Q: What does r²SCAN+rVV10 give for K2CeDySe4 (space group #10) (remark: 4f levels left out)?
A: The calculated lowest direct bandgap is 0.84 eV.

Task: estimate the r²SCAN+U+rVV10 result for Li2MnBr6 (space group #148).
Answer: calculated lowest direct bandgap 0.81 eV

Q: What does hybrid DFT (HSE06) give for MgMn6Nb4O18 (space group #143)?
A: The calculated lowest direct bandgap is 1.35 eV.

Q: What does DFT (r2SCAN) give for CsK2SbF6 (space group #146)?
A: The calculated lowest direct bandgap is 4.95 eV and the calculated SOC-corrected band gap is 4.92 eV.

Task: estimate the GW (G₀W₀@r²SCAN) result for AgMg2AlSe4 (space group #121).
Answer: calculated lowest direct bandgap 3.51 eV, quasiparticle weight at the valence band maximum 0.78, Z(CBM) 0.82, calculated SOC-corrected band gap 3.43 eV and calculated spin-orbit-corrected direct band-gap energy 3.46 eV

Task: estimate the hybrid DFT (HSE06) result for K2Bi(CO3)(PO4) (space group #11).
Answer: calculated lowest direct bandgap 5.36 eV, calculated SOC-corrected band gap 4.48 eV and calculated spin-orbit-corrected direct band-gap energy 4.54 eV

Task: estimate the hybrid DFT (HSE06) result for SrCd(SeO3)2 (space group #14).
Answer: calculated lowest direct bandgap 5.80 eV and calculated SOC-corrected band gap 5.74 eV

Task: estimate the hybrid DFT (HSE06) result for Rb2NaUSe4 (space group #10).
Answer: calculated lowest direct bandgap 1.79 eV

Q: What does DFT (r2SCAN) give for NaCu(SO4)2 (space group C2/m)?
A: The calculated lowest direct bandgap is 0.75 eV.

Q: What does hybrid DFT (HSE06) give for Mn5Ti(PO4)6 (space group P1)?
A: The calculated lowest direct bandgap is 1.99 eV.

Task: estimate the hybrid DFT (HSE06) result for Ba7Fe7F34 (space group #12).
Answer: calculated lowest direct bandgap 1.69 eV

Q: What does hybrid DFT (HSE06) give for C11H16N4O (space group #2)?
A: The calculated lowest direct bandgap is 4.80 eV and the calculated SOC-corrected band gap is 4.71 eV.

Q: What does hybrid DFT (HSE06) give for La2ZnZrO6 (space group #148)?
A: The calculated lowest direct bandgap is 5.71 eV and the calculated SOC-corrected band gap is 5.71 eV.

Q: What does hybrid DFT (HSE06) give for Li3GdSb2 (space group P-3m1)?
A: The calculated lowest direct bandgap is 0.57 eV.

Q: What does hybrid DFT (HSE06) give for KBa2AcS4 (space group #10)?
A: The calculated lowest direct bandgap is 2.53 eV, the calculated SOC-corrected band gap is 2.49 eV and the calculated spin-orbit-corrected direct band-gap energy is 2.49 eV.

Task: estimate the hybrid DFT (HSE06) result for C2H10CrN2O4 (space group #19).
Answer: calculated lowest direct bandgap 4.76 eV and calculated SOC-corrected band gap 4.76 eV

Task: estimate the DFT (r2SCAN) result for CaMgSc4S8 (space group R3m).
Answer: calculated lowest direct bandgap 2.43 eV

Q: What does hybrid DFT (HSE06) give for ZnRuO4 (space group #13)?
A: The calculated lowest direct bandgap is 1.24 eV.

Q: What does hybrid DFT (HSE06) give for SrCa2As2 (space group #164)?
A: The calculated lowest direct bandgap is 2.43 eV and the calculated SOC-corrected band gap is 2.14 eV.

Q: What does hybrid DFT (HSE06) give for AgCrTiS4 (space group #10)?
A: The calculated lowest direct bandgap is 1.00 eV.

Task: estimate the hybrid DFT (HSE06) result for RbSm2Ag3Se5 (space group Cmcm) (remark: 4f levels left out).
Answer: calculated lowest direct bandgap 1.99 eV

Task: estimate the hybrid DFT (HSE06) result for NaNiP3O9 (space group #146).
Answer: calculated lowest direct bandgap 6.22 eV

Q: What does hybrid DFT (HSE06) give for C18H10CrO5 (space group #2)?
A: The calculated lowest direct bandgap is 2.89 eV and the calculated SOC-corrected band gap is 2.85 eV.

Task: estimate the hybrid DFT (HSE06) result for SrErCuS3 (space group Cmcm) (remark: 4f levels left out).
Answer: calculated lowest direct bandgap 2.47 eV

Task: estimate the hybrid DFT (HSE06) result for AgNiPdF6 (space group #102).
Answer: calculated lowest direct bandgap 1.17 eV

Q: What does hybrid DFT (HSE06) give for La2ZrTe5 (space group #62)?
A: The calculated lowest direct bandgap is 0.85 eV, the calculated SOC-corrected band gap is 0.63 eV and the calculated spin-orbit-corrected direct band-gap energy is 0.63 eV.

Task: estimate the hybrid DFT (HSE06) result for CsGaZrBr6 (space group #163).
Answer: calculated lowest direct bandgap 2.89 eV and calculated SOC-corrected band gap 2.79 eV

Task: estimate the hybrid DFT (HSE06) result for GeO2 (space group C2).
Answer: calculated lowest direct bandgap 5.38 eV and calculated SOC-corrected band gap 5.38 eV
Measurements on GeO2 (rutile, P42/mnm) find a band gap of 4.68 eV.

Q: What does hybrid DFT (HSE06) give for Sr3CaF8 (space group #139)?
A: The calculated lowest direct bandgap is 9.05 eV and the calculated SOC-corrected band gap is 9.05 eV.

Q: What does hybrid DFT (HSE06) give for Mn3Si2Te6 (space group #163)?
A: The calculated lowest direct bandgap is 1.51 eV and the calculated SOC-corrected band gap is 1.06 eV.

Q: What does r²SCAN+rVV10 give for Rb3TlPu2Te6 (space group #12)?
A: The calculated lowest direct bandgap is 0.07 eV and the calculated SOC-corrected band gap is 0.09 eV.

Task: estimate the hybrid DFT (HSE06) result for Na2PaNpO6 (space group #14).
Answer: calculated lowest direct bandgap 3.11 eV